We ran r2SCAN on an H that isn't a hydroxyl's at an O vacancy holding one H (charge 0; with one electron trapped on metals) in amorphous InGaZnO_x (In/Ga/Zn molar ratio 1/1/4) (remark: not checked against measurements; a learned potential made the glass; such forms are almost never the stable ones; most sites may ionize in a larger cell; some sites have a separate and much higher structure than the next lower charge's) and found that its isotropic ¹H hyperfine coupling (mean over 11 sites) is 77 MHz, its isotropic ¹H hyperfine coupling (lowest of 11 sites) is 6.0 MHz, its isotropic ¹H hyperfine coupling (highest of 11 sites) is 150 MHz, its scatter (1σ) of the isotropic ¹H hyperfine coupling (over 11 sites) is 53 MHz, its isotropic ¹H hyperfine coupling (mean over the 3 sites where it's bonded to 1 In and 1 Zn) is 89 MHz and its isotropic ¹H hyperfine coupling (mean over the 3 sites where it's bonded to 2 Zn) is 85 MHz.

We ran r2SCAN on an H atom (neighbours Zn at 1.80 Å (which has 4 O), In at 1.97 Å (5 O), In at 2.34 Å (5 O); nearest O at 2.27 and 2.35 Å) at an O vacancy holding one H (charge 0; as H on metal; the missing O was bonded to 1 In, 2 Ga and 1 Zn; nearest metals Ga at 1.8 Å, In at 1.9 Å, Zn at 2.6 Å, Ga at 2.6 Å and In at 3.6 Å) in amorphous InGaZnO_x (In/Ga/Zn molar ratio 1/2/1) (remark: not checked against measurements; a learned potential made the glass; this form is never the stable one in HSE06) and found that its isotropic ¹H hyperfine coupling is 119 MHz, its principal ¹H hyperfine value (smallest in size) is 116 MHz, its principal ¹H hyperfine value (middle in size) is 117 MHz and its principal ¹H hyperfine value (largest in size) is 124 MHz.

We ran LAK on r2SCAN geometries on an H atom (neighbours Zn at 1.73 Å (which has 4 O), In at 2.03 Å (5 O); nearest O at 2.66 and 2.68 Å) at an O vacancy holding one H (charge 0; as H on metal; the missing O was bonded to 3 In and 1 Zn; nearest metals Zn at 2.3 Å, In at 2.3 Å, In at 2.3 Å, In at 2.6 Å and In at 3.0 Å) in amorphous InGaZnO_x (In/Ga/Zn molar ratio 1/3/6) (remark: not checked against measurements; a learned potential made the glass; it may ionize in a larger cell; this form is never the stable one in HSE06) and found that its isotropic ¹H hyperfine coupling is 64.4 MHz, its principal ¹H hyperfine value (smallest in size) is 60.9 MHz, its principal ¹H hyperfine value (middle in size) is 61.8 MHz and its principal ¹H hyperfine value (largest in size) is 70.5 MHz.